DFT results

[MACE-MPA-0 (machine-learned potential)] La2CrIr3P4 in P-4m2: compression modulus = 132 GPa
[GGA-PBEsol] Mn5Ti4Y in P4/mmm: mean atomic volume = 14.0 Å^3/atom